First-principles data

hydroxylated monoclinic HfO₂ (1̄11) facet with 2.3 terminal OH and 2.3 μ-OH groups per nm², C atom (bonded to H, 2 C and Ru; one of 9 alike) of intact adsorbed RuCp2, adsorption density 0.76 nm⁻²
functional: r2SCAN+rVV10
interatomic distance between bonded C and H atoms: 1.08 Å
length of the shortest carbon–carbon bond: 1.43 Å
d_max(C–C): 1.44 Å
interatomic distance between bonded C and Ru atoms: 2.17 Å
Δz above the uppermost heavy atom of the adsorbate-free surface: 1.5 Å

non-crystalline SiO₂ carrying 4.1 OH per nm² of surface, C atom (bonded to 3 H and C; one of 2 alike) of intact adsorbed AlMe2(OiPr), adsorption density 0.69 nm⁻²
functional: r2SCAN+rVV10
remark: one small patch, and a learned potential made the glass; the surface is metastable, as it has a lower form; at best metastable, as a reacted form is lower
interatomic distance between bonded C and H atoms: 1.09 Å
C-C bond distance: 1.51 Å
Δz above the uppermost heavy atom of the adsorbate-free surface: 1.0 Å

amorphous Si₃N₄ with areal densities of 4.3 × 10¹⁴ NH₂/cm² and 4.3 × 10¹⁴ NH/cm², C atom (in CH3O3S; bonded to 3 H and S) of reacted MeSO3H (split into CH3O3S (on Si) and H (on N)), adsorption density 0.86 nm⁻²
functional: r2SCAN+rVV10
remark: one small patch, and a learned potential made the glass; the surface is metastable, as it has a lower form; other products may be lower
interatomic distance between bonded C and H atoms: 1.09 Å
interatomic distance between bonded C and S atoms: 1.77 Å
Δz above the uppermost heavy atom of the adsorbate-free surface: 2.5 Å

O(2×2)/Ru(0001) surface with hcp-site O at 1/4 ML coverage, C atom (bonded to H, 2 C and Hf; one of 10 alike) of intact adsorbed HfCp2Me2, adsorption density 0.99 nm⁻²
functional: r2SCAN+rVV10
remark: at best metastable, as a reacted form is lower
interatomic distance between bonded C and H atoms: 1.08 Å
length of the shortest carbon–carbon bond: 1.41 Å
d_max(C–C): 1.42 Å
interatomic distance between bonded C and Hf atoms: 2.48 Å
Δz above the uppermost heavy atom of the adsorbate-free surface: 3.7 Å

bare Mo(110), C atom (in C5H5; bonded to H and 2 C, and to 2 Mo of the surface; one of 4 alike) of the adsorbed product of the step RuCp2 → Ru(C5H5)* + C5H5*, coverage 0.89 per nm²
functional: r2SCAN+rVV10
remark: the product may have lower forms
interatomic distance between bonded C and H atoms: 1.08 Å
length of the shortest carbon–carbon bond: 1.47 Å
d_max(C–C): 1.49 Å
minimum C–Mo bond distance to the substrate: 2.35 Å
length of the longest bond from carbon to surface molybdenum: 2.51 Å
Δz above the uppermost heavy atom of the adsorbate-free surface: 2.0 Å

(2×2)-O_fcc/Ir(111) at θ_O = 0.25, C atom (bonded to 2 H, C and S) of intact adsorbed BuSH, adsorption density 0.98 nm⁻²
functional: r2SCAN+rVV10
interatomic distance between bonded C and H atoms: 1.09 Å
C-C bond distance: 1.52 Å
interatomic distance between bonded C and S atoms: 1.84 Å
Δz above the uppermost heavy atom of the adsorbate-free surface: 2.2 Å

bare RuAl(110) surface, C atom (in C3H9OSi; bonded to 3 H and Si; one of 3 alike) of reacted SiMe3(OMe) (split into C3H9OSi (on Al and Ru) and CH3 (on Al and Ru)), adsorption density 1.00 nm⁻²
functional: r2SCAN+rVV10
remark: other products may be lower
interatomic distance between bonded C and H atoms: 1.09 Å
interatomic distance between bonded C and Si atoms: 1.86 Å
Δz above the uppermost heavy atom of the adsorbate-free surface: 3.5 Å

H-covered Si(100)-p(2×1) with all dimers doubly occupied (one H per dimer Si), C atom (in C13H17HfO; bonded to 3 H and C; 3.8 Å above the adsorbate-free surface's top heavy atom) of the adsorbed product of the step Si-H* + Hf(MeCp)2Me(OMe) → Si-Hf(MeCp)2(OMe)* + CH4, adsorption density 0.85 nm⁻²
functional: r2SCAN+rVV10
remark: the product may have lower forms
interatomic distance between bonded C and H atoms: 1.09 Å
C-C bond distance: 1.49 Å